1. β-Ga2O3 [C2/m], As on Ga's site, on the 4i site with 6 O neighbours at a mean 2.00 Å, with the pure elements as reservoirs: r²SCAN with HSE06 band edges (remark: not checked against measurements) formation energy with Fermi level in mid gap 2.29 eV, most stable charge with Fermi level in mid gap 2 e
2. α-GeTe [R3m], Ag on Ge's site, with the pure elements as reservoirs: r²SCAN+rVV10 with HSE06 band edges (remark: not checked against measurements) formation energy with Fermi level in mid gap -0.31 eV, most stable charge with Fermi level in mid gap -1 e
3. wurtzite gallium mononitride, substitutional Na impurity at the Ga site, chemical potentials referenced to the elemental phases: r²SCAN with HSE06 band edges (remark: not checked against measurements) formation energy with Fermi level in mid gap 4.39 eV, most stable charge with Fermi level in mid gap -2 e
4. GeAsSe [Pnna, #52], substitutional Cl impurity at the Se site, chemical potentials referenced to the elemental phases: HSE06 (remark: not checked against measurements) formation energy with Fermi level in mid gap 0.23 eV, most stable charge with Fermi level in mid gap 1 e, formation energy with Fermi level at valence band top (charge +1) -0.92 eV, formation energy with Fermi level at valence band top (charge 0) 0.64 eV, formation energy with Fermi level at valence band top (charge -1) 2.21 eV
5. monoclinic diarsenic triselenide, substitutional Zn impurity at the As site, at the 4e position coordinated by 3 Se atoms, mean bond length 2.42 Å, using elemental reservoirs: r²SCAN+rVV10 with HSE06 band edges (remark: not checked against measurements) formation energy with Fermi level in mid gap -0.37 eV, most stable charge with Fermi level in mid gap -1 e
6. ceria (ceric oxide) [Fm-3m, #225], substitutional Sc impurity at the Ce site, chemical potentials referenced to the elemental phases: rev-vdW-DF2 with HSE06 band edges (remark: not checked against measurements) formation energy with Fermi level in mid gap 2.21 eV, most stable charge with Fermi level in mid gap -1 e
7. beta-trisilicon tetranitride [P6_3/m, #176], substitutional B impurity at the N site, 2c Wyckoff site, 3 Si neighbors at an average of 1.73 Å, chemical potentials referenced to the elemental phases (Δμi = 0): HSE06 (remark: not checked against measurements) formation energy with Fermi level in mid gap 4.42 eV, most stable charge with Fermi level in mid gap 0.00 e, formation energy with Fermi level at valence band top (charge +2) 3.41 eV, formation energy with Fermi level at valence band top (charge +1) 3.63 eV, formation energy with Fermi level at valence band top (charge 0) 4.42 eV, formation energy with Fermi level at valence band top (charge -1) 8.12 eV
8. ZB indium monoarsenide, substitutional vanadium impurity at the In site, chemical potentials referenced to the elemental phases: HSE06 (remark: a hybrid suits this metal reservoir poorly; not checked against measurements) formation energy with Fermi level in mid gap -0.02 eV, most stable charge with Fermi level in mid gap 0.00 e, formation energy with Fermi level at valence band top (charge 0) -0.02 eV
9. ferroelectric lithium metaniobate [R3c, #161], substitutional Ti impurity at the Nb site, chemical potentials referenced to the elemental phases: rev-vdW-DF2 with HSE06 band edges (remark: not checked against measurements) formation energy with Fermi level in mid gap 0.29 eV, most stable charge with Fermi level in mid gap -1 e
10. orthorhombic tritantalum pentanitride, Co in an interstitial position, dopant-favourable growth limit, μ_Co − μ_Co(elemental) = 0 eV: r²SCAN with HSE06 band edges (remark: a lower state may be missing; not checked against measurements) formation energy with Fermi level in mid gap 0.23 eV
11. ordered InAs0.25P0.75 [P-43m, #215], Ti in an interstitial position, ordered alloy, elemental reference states for all atomic chemical potentials: HSE06 (remark: a lower state may be missing; a hybrid suits this metal reservoir poorly; not checked against measurements) formation energy with Fermi level in mid gap 0.55 eV, most stable charge with Fermi level in mid gap 2 e, formation energy with Fermi level at valence band top (charge +4) -1.06 eV, formation energy with Fermi level at valence band top (charge +3) -1.02 eV, formation energy with Fermi level at valence band top (charge +2) -0.60 eV, formation energy with Fermi level at valence band top (charge +1) 0.47 eV
12. IGZO (ZnInGaO4) [R3m, #160], substitutional Si impurity at the Zn site, chemical potentials referenced to the elemental phases: r²SCAN with HSE06 band edges (remark: not checked against measurements) formation energy with Fermi level in mid gap -5.12 eV, most stable charge with Fermi level in mid gap 2 e
13. tetragonal lead(II) titanate, substitutional Nb impurity at the Ti site, chemical potentials referenced to the elemental phases: r²SCAN with HSE06 band edges (remark: not checked against measurements) formation energy with Fermi level in mid gap 0.70 eV, most stable charge with Fermi level in mid gap 1 e
14. zinc-blende aluminium arsenide, substitutional Bi impurity at the Al site, chemical potentials referenced to the elemental phases: HSE06 (remark: not checked against measurements) formation energy with Fermi level in mid gap 2.79 eV, most stable charge with Fermi level in mid gap 1 e, formation energy with Fermi level at valence band top (charge +2) 1.20 eV, formation energy with Fermi level at valence band top (charge +1) 1.75 eV, formation energy with Fermi level at valence band top (charge 0) 2.82 eV
15. c-elemental silicon, substitutional Co, chemical potentials referenced to the elemental phases: r²SCAN with HSE06 band edges (remark: not checked against measurements) formation energy with Fermi level in mid gap 1.97 eV, most stable charge with Fermi level in mid gap 0.00 e
16. cubic dysprosium sesquioxide, substitutional N impurity at the O site, chemical potentials referenced to the elemental phases: rev-vdW-DF2 with HSE06 band edges (remark: the guest's 4f shell is frozen; not checked against measurements) formation energy with Fermi level in mid gap 5.24 eV, most stable charge with Fermi level in mid gap -1 e
17. fluorite calcium difluoride, substitutional S impurity at the F site, chemical potentials referenced to the elemental phases: HSE06 (remark: not checked against measurements) formation energy with Fermi level in mid gap 7.50 eV, most stable charge with Fermi level in mid gap 0.00 e, formation energy with Fermi level at valence band top (charge +3) -1.77 eV, formation energy with Fermi level at valence band top (charge +1) 3.54 eV, formation energy with Fermi level at valence band top (charge 0) 7.50 eV, formation energy with Fermi level at valence band top (charge -1) 12.28 eV
18. zinc-blende InSb [F-43m], interstitial P, with the pure elements as reservoirs: HSE06 (remark: an unsure finite-size correction; a lower state may be missing; not checked against measurements) formation energy with Fermi level in mid gap 2.21 eV, most stable charge with Fermi level in mid gap 1 e, formation energy with Fermi level at valence band top (charge +1) 2.03 eV
19. monoclinic zirconium(IV) oxide [P2_1/c, #14], substitutional Mn impurity at the Zr site, chemical potentials referenced to the elemental phases: HSE06 (remark: a hybrid suits this metal reservoir poorly; not checked against measurements) formation energy with Fermi level in mid gap 5.94 eV, most stable charge with Fermi level in mid gap -1 e, formation energy with Fermi level at valence band top (charge +3) 4.61 eV, formation energy with Fermi level at valence band top (charge +1) 5.99 eV, formation energy with Fermi level at valence band top (charge 0) 6.69 eV, formation energy with Fermi level at valence band top (charge -1) 8.57 eV
20. tetragonal BaTiO3 [P4mm], interstitial Ni, with the pure elements as reservoirs: rev-vdW-DF2 with HSE06 band edges (remark: the perfect host is probably unstable at 0 K; a lower state may be missing; not checked against measurements) formation energy with Fermi level in mid gap 1.37 eV, most stable charge with Fermi level in mid gap 2 e
21. 2H-moly disulfide [P6_3/mmc, #194], Ag in an interstitial position, chemical potentials referenced to the elemental phases: HSE06 (remark: a lower state may be missing; not checked against measurements) formation energy with Fermi level in mid gap 1.90 eV, most stable charge with Fermi level in mid gap 1 e, formation energy with Fermi level at valence band top (charge +1) 1.18 eV, formation energy with Fermi level at valence band top (charge 0) 2.47 eV
22. cubic boron monoarsenide [F-43m, #216], substitutional Al impurity at the B site, chemical potentials referenced to the elemental phases: HSE06 (remark: not checked against measurements) formation energy with Fermi level in mid gap 1.01 eV, most stable charge with Fermi level in mid gap 0.00 e, formation energy with Fermi level at valence band top (charge 0) 1.01 eV
23. hexagonal lanthanum sesquioxide [P-3m1, #164], substitutional Sc impurity at the La site, chemical potentials referenced to the elemental phases: rev-vdW-DF2 with HSE06 band edges (remark: not checked against measurements) formation energy with Fermi level in mid gap 0.34 eV, most stable charge with Fermi level in mid gap 0.00 e
24. 3C-SiC [F-43m], interstitial Cu, with the pure elements as reservoirs: HSE06 (remark: a lower state may be missing; not checked against measurements) formation energy with Fermi level in mid gap 4.21 eV, most stable charge with Fermi level in mid gap 1 e, formation energy with Fermi level at valence band top (charge +1) 3.10 eV